| Compound | Space group | Case | Theory | Workfunction [eV] |
|---|---|---|---|---|
| La2Ni3Si2 | C2/m | (001) surface, 17.8 Å film | DFT-PBEsol | 3.77 |
| (001) Pd4Au surface | Immm | thickness t = 13.9 Å | DFT-HSE06 | 5.07 |
| Pd5Sn | C2/m | (100) surface, 12.4 Å film | HSE12 | 4.65 |
| (110) TiCrIrZn surface | F-43m | thickness t = 10.7 Å | DFT-PBEsol | 4.69 |
| tin arsenide | - | slab cut parallel to the (10-10) plane, thickness t ≈ 10 Å | DFT-r2SCAN | 4.87 |
| (100) V3PtN surface | C2/m | thickness t = 8.8 Å | DFT-r2SCAN | 4.86 |
| (100) NiHfAs2 surface | P4/nmm | thickness t = 9.5 Å | HISS | 4.58 |
| Co3Cu | - | slab cut parallel to the (11-20) plane, thickness ≈ 7 Å, indexed as {110} in the underlying cubic cell, Ag substituted for the outermost Cu | DFT-r2SCAN | 4.41 |